DFT results

* SrTiO3 [Pm-3m], cleavage on the (100) plane, cubic perovskite structure, cut between atomic planes 1.95 Å apart, with Sr and O outermost on one side and Ti and O on the other: r2SCAN (remark: not checked against measurements; in r2SCAN the structure is unstable, or nearly so, even before it's strained) maximum traction under rigid separation 21.0 GPa, critical opening δ$_c$ at peak cohesive stress 0.45 Å
* BaTiO$_3$ [P4mm, #99], cleavage along the (100) plane, tetragonal perovskite structure, cut between atomic planes 1.99 Å apart, with Ti and O outermost on one side and Ba and O on the other: r2SCAN (remark: not checked against measurements; in r2SCAN the structure is unstable, or nearly so, even before it's strained) maximum traction under rigid separation 18.2 GPa, critical opening δ$_c$ at peak cohesive stress 0.45 Å